Computed values

r2SCAN run on SrGeTeO6 (P312) finished: computed electronic band gap = 4.00 eV
HSE06 run on ZrNa2I6 (R-3) finished: computed electronic band gap = 2.64 eV
r²SCAN+D4 run on CdI (C2/m) finished: computed electronic band gap = 1.46 eV
HSE06 run on PbFCl-type LaSF finished: computed electronic band gap = 2.41 eV [lab value: optical gap 3.0 eV (tetragonal, PbFCl type, diffuse reflectance)]